{"formula": "Pb2ZrSnO6", "sg": "Cm", "xc": "PBEsol", "me* [m0]": 0.34}
{"formula": "MgSiO3", "sg": "R3c", "xc": "r2SCAN", "me* [m0]": 0.44}
{"formula": "tetragonal ruthenium germanide Ru₂Ge₃", "sg": "No. 116", "case": "+1.5% biaxial strain in the (001) plane", "xc": "LDA", "remark": "doubtful: the gap is so narrow that the bands may be inverted", "me* [m0]": 2.08}
{"formula": "monoclinic ordered PbS₀.₂Te₀.₈", "sg": "No. 12", "xc": "LDA", "remark": "doubtful", "me* [m0]": 0.12}
{"formula": "BiSb₃Te₆", "case": "atomically thin sheet", "xc": "RPBE+D3", "me* [m0]": 0.10}
{"formula": "orthorhombic ordered HfSn₀.₅Si₀.₅O₄", "sg": "No. 47", "xc": "r2SCAN", "me* [m0]": 0.48}
{"formula": "monoclinic Sc₂InAl₃Mg₃O₁₂", "sg": "No. 8", "xc": "r2SCAN", "me* [m0]": 0.43}
{"formula": "GaAlBN3", "sg": "P3m1", "xc": "PBEsol", "me* [m0]": 0.40}